Simulation summary

At the r2SCAN level, a Zn atom (bonded to 4 O; 2.38 Å from the defect) at interstitial H (charge -1; as a hydroxyl; nearest metals Zn at 2.4 Å, Zn at 2.5 Å, Ga at 2.5 Å, Zn at 2.9 Å and Zn at 3.1 Å) in amorphous InGaZnO4 cooled from the melt at 270 K/ps (remark: not checked against measurements; a learned potential made the glass; metals trap two of the electrons, and in HSE06 such forms are almost never as stable as charge +1; without the cell's charged background, about 0.2 eV higher per unit of positive charge; with the core hole its sign may differ) shows a Zn 1s binding energy shift in the initial-state approximation, relative to the Zn mean in the pristine film of 0.34 eV and an initial-state zinc 1s core-electron binding energy minus that of the same atom without the defect of 0.47 eV.